Simulation summary

Within r²SCAN+rVV10, LiS7Zr4 in R3m, rhombohedral is found to have a spin polarisation of the current, negative for the minority spin of 0.00 %, a root-mean-square Fermi velocity of 5.61 10⁵ m/s, a lowest plasma frequency of any direction of 0.06 eV, a resistivity times mean free path of 28.5 10⁻¹⁶ Ω m², a resistivity times mean free path, along the best axis of 19.0 10⁻¹⁶ Ω m² and a plasma frequency along a of 3.90 eV.

Lu3SbTe2 in P-3m1, trigonal was studied in DFT-r2SCAN, where its spin polarisation of the current, negative for the minority spin equals 0.00 %, its lowest plasma frequency of any direction equals 2.50 eV, its highest plasma frequency of any direction equals 3.62 eV, its resistivity times mean free path equals 26.4 10⁻¹⁶ Ω m², its resistivity times mean free path, along the best axis equals 22.5 10⁻¹⁶ Ω m² and its resistivity times mean free path, along the worst axis equals 40.1 10⁻¹⁶ Ω m².

Within r²SCAN+rVV10, BiScSe2 in R-3m, rhombohedral is found to have a spin polarisation of the current, negative for the minority spin of 0.00 %, a root-mean-square Fermi velocity of 10.74 10⁵ m/s, a lowest plasma frequency of any direction of 0.72 eV, a resistivity times mean free path of 31.6 10⁻¹⁶ Ω m², a resistivity times mean free path, along the best axis of 21.3 10⁻¹⁶ Ω m² and a resistivity times mean free path, along the worst axis of 944.2 10⁻¹⁶ Ω m².

C2HfZr2 in P-3m1, trigonal was studied in DFT-r2SCAN, where its spin polarisation of the current, negative for the minority spin equals 0.00 %, its lowest plasma frequency of any direction equals 2.25 eV, its highest plasma frequency of any direction equals 3.39 eV, its resistivity times mean free path equals 21.7 10⁻¹⁶ Ω m², its resistivity times mean free path, along the best axis equals 18.2 10⁻¹⁶ Ω m² and its resistivity times mean free path, along the worst axis equals 35.0 10⁻¹⁶ Ω m².

Mg2NPb in Cmcm, orthorhombic was studied in DFT-r2SCAN, where its spin polarisation of the current, negative for the minority spin equals 0.00 %, its lowest plasma frequency of any direction equals 1.26 eV, its highest plasma frequency of any direction equals 5.73 eV, its resistivity times mean free path equals 23.0 10⁻¹⁶ Ω m², its resistivity times mean free path, along the best axis equals 13.7 10⁻¹⁶ Ω m² and its resistivity times mean free path, along the worst axis equals 270.0 10⁻¹⁶ Ω m².

Sb2Te in P-3m1, trigonal was studied in DFT-r2SCAN, where its spin polarisation of the current, negative for the minority spin equals 0.00 %, its lowest plasma frequency of any direction equals 8.80 eV, its highest plasma frequency of any direction equals 9.29 eV, its resistivity times mean free path equals 8.5 10⁻¹⁶ Ω m², its resistivity times mean free path, along the best axis equals 8.0 10⁻¹⁶ Ω m² and its resistivity times mean free path, along the worst axis equals 8.8 10⁻¹⁶ Ω m².

Within DFT-r2SCAN, Pd2Te in Pnma, orthorhombic is found to have a spin polarisation of the current, negative for the minority spin of 0.00 %, a lowest plasma frequency of any direction of 3.14 eV, a highest plasma frequency of any direction of 4.35 eV, a resistivity times mean free path of 17.7 10⁻¹⁶ Ω m², a resistivity times mean free path, along the best axis of 14.2 10⁻¹⁶ Ω m² and a resistivity times mean free path, along the worst axis of 24.9 10⁻¹⁶ Ω m².

AsGe3Si3 in Pnma, orthorhombic was studied in DFT-r2SCAN, where its spin polarisation of the current, negative for the minority spin equals 0.00 %, its lowest plasma frequency of any direction equals 2.67 eV, its highest plasma frequency of any direction equals 3.75 eV, its resistivity times mean free path equals 26.6 10⁻¹⁶ Ω m², its resistivity times mean free path, along the best axis equals 23.8 10⁻¹⁶ Ω m² and its resistivity times mean free path, along the worst axis equals 31.9 10⁻¹⁶ Ω m².

F6HgRbZn in F-43m, cubic was studied in DFT-r2SCAN, where its spin polarisation of the current, negative for the minority spin equals -17 %, its lowest plasma frequency of any direction equals 2.76 eV, its highest plasma frequency of any direction equals 2.76 eV, its resistivity times mean free path equals 26.3 10⁻¹⁶ Ω m², its resistivity times mean free path, along the best axis equals 26.3 10⁻¹⁶ Ω m² and its resistivity times mean free path, along the worst axis equals 26.3 10⁻¹⁶ Ω m².

Within r²SCAN+rVV10, ZnIn3N4 in P-43m is found to have a spin polarisation of the current, negative for the minority spin of 0.00 %, a root-mean-square Fermi velocity of 3.76 10⁵ m/s, a lowest plasma frequency of any direction of 3.17 eV, a resistivity times mean free path of 18.9 10⁻¹⁶ Ω m², a resistivity times mean free path, along the best axis of 18.9 10⁻¹⁶ Ω m² and a resistivity times mean free path, along the worst axis of 18.9 10⁻¹⁶ Ω m².

Mo2Ru in I4/mmm was studied in DFT-r2SCAN, where its spin polarisation of the current, negative for the minority spin equals 0.00 %, its lowest plasma frequency of any direction equals 5.92 eV, its highest plasma frequency of any direction equals 6.97 eV, its resistivity times mean free path equals 6.2 10⁻¹⁶ Ω m², its resistivity times mean free path, along the best axis equals 5.5 10⁻¹⁶ Ω m² and its resistivity times mean free path, along the worst axis equals 8.4 10⁻¹⁶ Ω m².

Within DFT-r2SCAN, Ca3Li2N6 in P63/mcm, hexagonal is found to have a spin polarisation of the current, negative for the minority spin of 18 %, a lowest plasma frequency of any direction of 1.50 eV, a highest plasma frequency of any direction of 4.11 eV, a resistivity times mean free path of 29.5 10⁻¹⁶ Ω m², a resistivity times mean free path, along the best axis of 12.9 10⁻¹⁶ Ω m² and a resistivity times mean free path, along the worst axis of 81.9 10⁻¹⁶ Ω m².

C2HfSc in R-3m, rhombohedral was studied in DFT-r2SCAN, where its spin polarisation of the current, negative for the minority spin equals 0.00 %, its lowest plasma frequency of any direction equals 6.03 eV, its highest plasma frequency of any direction equals 6.34 eV, its resistivity times mean free path equals 8.4 10⁻¹⁶ Ω m², its resistivity times mean free path, along the best axis equals 8.3 10⁻¹⁶ Ω m² and its resistivity times mean free path, along the worst axis equals 8.6 10⁻¹⁶ Ω m².

CuLiSi in P63/mmc, hexagonal was studied in DFT-r2SCAN, where its spin polarisation of the current, negative for the minority spin equals 0.00 %, its lowest plasma frequency of any direction equals 6.15 eV, its highest plasma frequency of any direction equals 7.80 eV, its resistivity times mean free path equals 10.9 10⁻¹⁶ Ω m², its resistivity times mean free path, along the best axis equals 8.8 10⁻¹⁶ Ω m² and its resistivity times mean free path, along the worst axis equals 12.3 10⁻¹⁶ Ω m².

Within DFT-r2SCAN, GaRaSi5 in Pnma, orthorhombic is found to have a spin polarisation of the current, negative for the minority spin of 0.00 %, a lowest plasma frequency of any direction of 0.90 eV, a highest plasma frequency of any direction of 5.79 eV, a resistivity times mean free path of 38.9 10⁻¹⁶ Ω m², a resistivity times mean free path, along the best axis of 14.4 10⁻¹⁶ Ω m² and a resistivity times mean free path, along the worst axis of 384.2 10⁻¹⁶ Ω m².

HfY in P4/nmm, tetragonal was studied in r²SCAN+D4, where its spin polarisation of the current, negative for the minority spin equals 0.00 %, its root-mean-square Fermi velocity equals 2.82 10⁵ m/s, its plasma frequency along a equals 3.45 eV, its plasma frequency along b equals 3.45 eV, its plasma frequency along c equals 3.32 eV and its lowest plasma frequency of any direction equals 3.32 eV.

Al4Si in I4/m, tetragonal was studied in DFT-r2SCAN, where its spin polarisation of the current, negative for the minority spin equals 0.00 %, its lowest plasma frequency of any direction equals 11.30 eV, its highest plasma frequency of any direction equals 11.39 eV, its resistivity times mean free path equals 5.5 10⁻¹⁶ Ω m², its resistivity times mean free path, along the best axis equals 5.5 10⁻¹⁶ Ω m² and its resistivity times mean free path, along the worst axis equals 5.5 10⁻¹⁶ Ω m².

Pt2ZnGa2 in P-3m1 was studied in DFT-r2SCAN, where its spin polarisation of the current, negative for the minority spin equals 0.00 %, its lowest plasma frequency of any direction equals 5.79 eV, its highest plasma frequency of any direction equals 7.03 eV, its resistivity times mean free path equals 11.3 10⁻¹⁶ Ω m², its resistivity times mean free path, along the best axis equals 10.1 10⁻¹⁶ Ω m² and its resistivity times mean free path, along the worst axis equals 14.6 10⁻¹⁶ Ω m².

InS2Ta in P63/mmc, hexagonal was studied in DFT-r2SCAN, where its spin polarisation of the current, negative for the minority spin equals 0.00 %, its lowest plasma frequency of any direction equals 2.44 eV, its highest plasma frequency of any direction equals 3.21 eV, its resistivity times mean free path equals 25.5 10⁻¹⁶ Ω m², its resistivity times mean free path, along the best axis equals 21.7 10⁻¹⁶ Ω m² and its resistivity times mean free path, along the worst axis equals 39.3 10⁻¹⁶ Ω m².

LiCa4Tl3 in R-3m was studied in DFT-r2SCAN, where its spin polarisation of the current, negative for the minority spin equals 0.00 %, its lowest plasma frequency of any direction equals 3.24 eV, its highest plasma frequency of any direction equals 3.35 eV, its resistivity times mean free path equals 26.5 10⁻¹⁶ Ω m², its resistivity times mean free path, along the best axis equals 25.3 10⁻¹⁶ Ω m² and its resistivity times mean free path, along the worst axis equals 27.2 10⁻¹⁶ Ω m².

Within r²SCAN+rVV10, HfO6Sr2Ta in P21/c, monoclinic is found to have a spin polarisation of the current, negative for the minority spin of 0.00 %, a root-mean-square Fermi velocity of 5.26 10⁵ m/s, a lowest plasma frequency of any direction of 3.44 eV, a resistivity times mean free path of 21.5 10⁻¹⁶ Ω m², a resistivity times mean free path, along the best axis of 21.3 10⁻¹⁶ Ω m² and a resistivity times mean free path, along the worst axis of 21.8 10⁻¹⁶ Ω m².

Within DFT-r2SCAN, C2SeY4 in R-3m, rhombohedral is found to have a spin polarisation of the current, negative for the minority spin of 0.00 %, a lowest plasma frequency of any direction of 0.82 eV, a highest plasma frequency of any direction of 2.91 eV, a resistivity times mean free path of 30.8 10⁻¹⁶ Ω m², a resistivity times mean free path, along the best axis of 21.3 10⁻¹⁶ Ω m² and a resistivity times mean free path, along the worst axis of 292.0 10⁻¹⁶ Ω m².

Within DFT-r2SCAN, CoGaSn in F-43m, cubic is found to have a spin polarisation of the current, negative for the minority spin of 0.00 %, a lowest plasma frequency of any direction of 6.42 eV, a highest plasma frequency of any direction of 6.42 eV, a resistivity times mean free path of 7.9 10⁻¹⁶ Ω m², a resistivity times mean free path, along the best axis of 7.9 10⁻¹⁶ Ω m² and a resistivity times mean free path, along the worst axis of 7.9 10⁻¹⁶ Ω m².

CoTeTi in F-43m, cubic was studied in DFT-r2SCAN, where its spin polarisation of the current, negative for the minority spin equals 26 %, its lowest plasma frequency of any direction equals 2.84 eV, its highest plasma frequency of any direction equals 2.84 eV, its resistivity times mean free path equals 13.7 10⁻¹⁶ Ω m², its resistivity times mean free path, along the best axis equals 13.7 10⁻¹⁶ Ω m² and its resistivity times mean free path, along the worst axis equals 13.7 10⁻¹⁶ Ω m².